Computed values

Within r²SCAN, an O atom (bonded to 1 In and 3 Zn at 1.94 to 2.13 Å) in a-InGaZnO$_4$ model prepared by cooling at 270 K/ps (defect-free, quenched sample 1) (remark: such values missed their lab check; a learned potential made the glass) is found to have a quadrupole coupling C_Q of ¹⁷O of -2.23 MHz and a field-gradient asymmetry η of 0.76.